one H atom captured in an O vacancy in a-InHfZnO_x (In:Hf:Zn = 3:1:2), charge state 0, H bonded to Zn (1.62 Å) and In (2.18 Å), closest O 2.83 Å away from H
functional: r²SCAN
remark: a learned potential made the glass
Bader net charge on hydrogen: -0.38 e